compound; case; theory; remark; reaction energy per H2O taken up by the bare film (negative if exothermic) [eV]
t-ZrO2 (112) slab in vacuum (P42/nmc, 8 cation layers); indexing cell 3.6 Å × 3.6 Å × 5.2 Å, H2O uptake of 5 per 37 Å² per side; r2SCAN+rVV10; "this method missed its lab check; the bare film is only metastable; it may have no barrier to the lower form; only metastable"; -1.269